{"formula": "glassy C₅₇B₃₅Si₈ (ρ = 2.946 g/cm³)", "xc": "r2SCAN+rVV10", "remark": "a learned potential made the glass; the glass is under strong stress", "harmonic heat capacity (100 K) [J/(g K)]": 0.118, "harmonic heat capacity (150 K) [J/(g K)]": 0.280, "harmonic heat capacity (200 K) [J/(g K)]": 0.465, "harmonic heat capacity (250 K) [J/(g K)]": 0.649, "harmonic heat capacity (300 K) [J/(g K)]": 0.821, "harmonic heat capacity (400 K) [J/(g K)]": 1.11}
{"formula": "glassy Ge₁₉As₄₉S₃₂ (at.%)", "xc": "r2SCAN+rVV10", "remark": "a learned potential made the glass", "harmonic heat capacity (500 K) [J/(g K)]": 0.398, "harmonic heat capacity (600 K) [J/(g K)]": 0.401}